We ran DFT (r2SCAN) on rhombohedral Rb2K2CdP2 [R-3m] and found that its CBM effective mass is 0.28 m_0.
We ran DFT (r2SCAN) on tetragonal SbSeO [I4/mmm] and found that its calculated density is 6.241 g/cc, its average nearest-neighbor distance ⟨d_NN⟩ is 2.308 Å, its lattice parameter a is 3.880 Å, its unit-cell edge length c is 15.32 Å and its average of the 4 shortest interatomic distances from the Sb site is 2.292 Å.